Computed values

Calculations on a Ga atom (bonded to 4 O; 3.39 Å from the defect) at an O vacancy (charge +2; the missing O was bonded to 1 In and 2 Zn; nearest metals In at 2.3 Å, Zn at 2.5 Å, Zn at 2.8 Å, Ga at 3.2 Å and Ga at 3.4 Å) in low-density non-crystalline InGaZnO<sub>4</sub> (mass density 4.75 g/cm³) with HSE06 on r2SCAN geometries (remark: such values missed their lab check; a learned potential made the glass) yield a ⁷¹Ga quadrupole coupling C_Q (eQV_zz/h) of 25.9 MHz.